Computed values

When LaCoB3O7 (space group Cmme, No. 67) is calculated with r²SCAN+U, the hole mass (along b) is 2.2 m_e, the hole mass (along c) is 3.9 m_e and the hole mass (along a) is 30 m_e.